Simulation summary

DFT (r2SCAN) run on LuS in F-43m, cubic finished: density of states within about 0.2 eV of the Fermi energy = 0.445 states/eV per atom, mean Fermi velocity ⟨v_F⟩ = 6.406 10⁵ m/s, relative energy (rocksalt phase = 0) = 383.3 meV per atom
DFT (LDA) run on antifluorite Mg₂Pb (remark: without LO-TO splitting) finished: top zone-centre optical mode = 210 cm^-1
DFT (r2SCAN) run on NbSi6C5Ge2 in R3m finished: density of states within about 0.4 eV of the Fermi energy = 0.289 states/eV per atom
DFT-PBEsol run on Ga₅AlN₆ in R3, rhombohedral finished: computed minimum direct energy gap = 2.258 eV
WC run on NiMo in P-6m2 finished: lowest zone-center optical phonon frequency (negative if imaginary) = 163.9 cm^-1
PW91 run on BaLiTeF in P4/nmm, tetragonal finished: computed minimum direct energy gap = 2.647 eV
DFT (r2SCAN) run on ScCu₂InO₄ in P-3m1, trigonal, +1.5% equibiaxial strain in (0001) finished: E_strained − E_unstrained = 3.611 meV per atom, ⟨σ_∥⟩ (tension positive) = 3.112 GPa
DFT (r2SCAN) run on AgNbO3 in Pm-3m finished: computed VBM–CBM gap = 1.8 eV [experiment: AgNbO3 (perovskite): band gap 2.7 eV (approximate value)]